Calculated properties

[LDA] SnGeSi2O8 (Pm), +0.75% (001) biaxial strain: theoretical E_gap = 2.02 eV
[r2SCAN] tantalum vanadium oxide (Ta3VO10) (Amm2), [001], [100] shear strain component = +3%: theoretical E_gap = 2.33 eV
[PBE+D3(BJ)] AgCuAs2S2 (Pmn21), +1% biaxial strain in the (001) plane, other dimensions held: theoretical E_gap = 0.00 eV
[optB88-vdW] ScGa2N3 (P3m1): theoretical E_gap = 2.40 eV
[MS2] zirconium tungsten carbide (ZrWC) (P3m1), -1.5% (11-20) biaxial strain: theoretical E_gap = 0.00 eV
[PBE] lead aluminum zirconium oxide (PbAl2ZrO6) (I-42m), pressurized to 20 GPa: theoretical E_gap = 1.56 eV
[HSE06@PBE] gallium aluminum nitride (Ga5AlN6) (R3): theoretical E_gap = 3.56 eV
[WC] copper indium aluminum oxide (Cu2InAlO4) (P2/m): theoretical E_gap = 1.05 eV
[r2SCAN] SbI3, sheet, +1.6% biaxial strain in its plane: theoretical E_gap = 2.43 eV
[PBE] zirconium hafnium oxide (ZrHf2O6) (C222): theoretical E_gap = 4.55 eV
[PBE] cubic RbNiF3 (Pm-3m), fixed KNiF3 cell: theoretical E_gap = 1.52 eV
[SCAN] wurtzite MgTe, (11-20) in-plane biaxial strain of +2%, no out-of-plane cell relaxation: theoretical E_gap = 2.83 eV [experimental value: unstrained MgTe (β, wurtzite, P63mc): band gap 3.49 eV (direct)]